Simulation summary

* baddeleyite-type hafnium oxide, Fe interstitial migration, path: the lowest for long-range travel, charge +3: r2SCAN (remark: a change of spin could lower the barrier; a rival form or path lies close; the supercell may bias an open shell's anisotropy; not checked against measurements) strain derivative of the migration barrier for biaxial strain in the (001) plane (tensile positive) 39 meV/%, dE_m/dε (uniaxial stress ∥ [100], tensile ε > 0) 31 meV/%